{"formula": "wulfenite (PbMoO4)", "sg": "I41/a", "case": "at 6 GPa", "experiment": "PbMoO4 (I41/a) at ambient pressure: thermal conductivity = 1.5 W/(m K) (along c); PbMoO4 (scheelite, I41/a) at ambient pressure: thermal conductivity = 1.5 W/(m K) (single crystal, 298 K)", "xc": "DFT (PBEsol)", "lowest optical phonon frequency at Γ (imaginary shown as negative) [cm^-1]": 64.00, "average lattice thermal conductivity at room temperature [W m-1 K-1]": 2.458, "κL (⊥ c, 300 K) [W m-1 K-1]": 2.563, "κph ∥ c at room temperature [W m-1 K-1]": 2.249, "average κL at room temperature (isotopically pure) [W m-1 K-1]": 2.465}
{"formula": "Ba1 Ge3 Pd1", "sg": "I4mm", "xc": "hybrid DFT (HSE06)", "lowest optical phonon frequency at Γ (imaginary shown as negative) [cm^-1]": 98.69}
{"formula": "Ir1 Ni1 Si2", "sg": "Pmc21", "xc": "hybrid DFT (HSE06)", "lowest optical phonon frequency at Γ (imaginary shown as negative) [cm^-1]": 123.8}
{"formula": "Al5 As1 P1 Sb3", "sg": "Imm2", "xc": "r2SCAN+D3(BJ)", "lowest optical phonon frequency at Γ (imaginary shown as negative) [cm^-1]": 57.59}
{"formula": "In1 Pt1 Zr6", "sg": "Pm-3", "xc": "PET-MAD-S 1.6 (machine-learned potential)", "lowest optical phonon frequency at Γ (imaginary shown as negative) [cm^-1]": 74.00}
{"formula": "Ag1 Ga2 Zr1", "sg": "P4/mmm", "case": "at 3 GPa", "xc": "DFT (r2SCAN)", "lowest optical phonon frequency at Γ (imaginary shown as negative) [cm^-1]": 95.89}
{"formula": "Cl1 F6 K1", "sg": "R-3", "case": "+0.75% uniaxial strain along [11-20]", "xc": "DFT (PBEsol)", "lowest optical phonon frequency at Γ (imaginary shown as negative) [cm^-1]": 36.82, "mean electronic dielectric constant ε∞": 2.441, "static refractive index n(0) averaged over directions": 1.562}
{"formula": "CsNaOsO4", "sg": "I-4", "case": "-0.5% biaxial strain in the (100) plane", "xc": "DFT (r2SCAN)", "lowest optical phonon frequency at Γ (imaginary shown as negative) [cm^-1]": 71.78, "mean electronic dielectric constant ε∞": 2.462, "static refractive index n(0) averaged over directions": 1.569}